[DFT (r2SCAN)] triclinic Cu₂MgSi₄O₁₂ (space group P-1): bulk/shear modulus ratio = 1.60, longitudinal wave velocity = 6.87 km/s, S-wave velocity VS = 4.01 km/s, vm = 4.44 km/s, Debye temperature (ΘD) = 597 K, amorphous limit of the lattice thermal conductivity = 1.7 W m-1 K-1
[DFT (r2SCAN)] cubic MgNbRu₂ (space group Fm-3m) (remark: metallic, and in good metals electrons carry most of the heat): bulk/shear modulus ratio = 2.27, longitudinal wave velocity = 6.06 km/s, S-wave velocity VS = 3.19 km/s, vm = 3.57 km/s, Debye temperature (ΘD) = 430 K, amorphous limit of the lattice thermal conductivity = 1.1 W m-1 K-1
[DFT (r2SCAN)] beta-YbPdSn (remark: metallic, and in good metals electrons carry most of the heat): bulk/shear modulus ratio = 2.96, longitudinal wave velocity = 3.49 km/s, S-wave velocity VS = 1.68 km/s, vm = 1.89 km/s, Debye temperature (ΘD) = 201 K, amorphous limit of the lattice thermal conductivity = 0.49 W m-1 K-1
[DFT (r2SCAN)] cubic Ca₂NF (space group Fd-3m): bulk/shear modulus ratio = 1.53, longitudinal wave velocity = 6.82 km/s, S-wave velocity VS = 4.03 km/s, vm = 4.46 km/s, Debye temperature (ΘD) = 535 K, amorphous limit of the lattice thermal conductivity = 1.3 W m-1 K-1
[DFT (r2SCAN)] monoclinic YNi₃CuAl (space group P2/m) (remark: metallic, and in good metals electrons carry most of the heat): bulk/shear modulus ratio = 2.07, longitudinal wave velocity = 5.77 km/s, S-wave velocity VS = 3.13 km/s, vm = 3.49 km/s, Debye temperature (ΘD) = 430 K, amorphous limit of the lattice thermal conductivity = 1.1 W m-1 K-1
[DFT (r2SCAN)] tetragonal Sr₂Ir₃PdSn₄ (space group P-4m2) (remark: metallic, and in good metals electrons carry most of the heat): bulk/shear modulus ratio = 6.60, longitudinal wave velocity = 3.62 km/s, S-wave velocity VS = 1.29 km/s, vm = 1.46 km/s, Debye temperature (ΘD) = 154 K, amorphous limit of the lattice thermal conductivity = 0.43 W m-1 K-1
[DFT (r2SCAN)] tetragonal La₂CoNi₃Ge₄ (space group P-4m2) (remark: metallic, and in good metals electrons carry most of the heat): bulk/shear modulus ratio = 1.94, longitudinal wave velocity = 5.01 km/s, S-wave velocity VS = 2.77 km/s, vm = 3.08 km/s, Debye temperature (ΘD) = 356 K, amorphous limit of the lattice thermal conductivity = 0.88 W m-1 K-1
[DFT (r2SCAN)] Ba2CuGe3 (space group Fmmm) (remark: metallic, and in good metals electrons carry most of the heat): bulk/shear modulus ratio = 1.33, longitudinal wave velocity = 4.25 km/s, S-wave velocity VS = 2.60 km/s, vm = 2.87 km/s, Debye temperature (ΘD) = 286 K, amorphous limit of the lattice thermal conductivity = 0.59 W m-1 K-1